Simulation summary

When Nb$_2$V$_5$MnSiB$_4$ in P4/mcc is calculated with r²SCAN, the atomic volume is 11.2 Å³/atom.

When φ-Mn$_3$Al$_{10}$ (j: 0.5, double counting: fixed, bands: r2scan, kelvin: 600) is calculated with r²SCAN+DMFT at 600 K with J = 0.5 eV and a fixed double counting, paramagnetic, the calculated paramagnetic-phase band gap from dynamical mean-field theory is 0.0 eV, the m*/m$_{band}$ (DMFT) is 1.46, the Sommerfeld coefficient γ per formula unit from DMFT is 44.1 mJ/(mol K²), the largest long-lived local moment along one axis in paramagnetic DMFT is 0.49 μB and the highest DMFT-calculated instantaneous local moment along the quantization axis is 1.83 μB.

When the (031) face of YZn$_2$ in Imma is calculated with r²SCAN (remark: perhaps lowered by a distortion), the surface energy σ is 1.33 J m-2.

When InNb2O6 in C2/m is calculated with r²SCAN, the shear modulus is 51 GPa and the Young's modulus E is 128 GPa.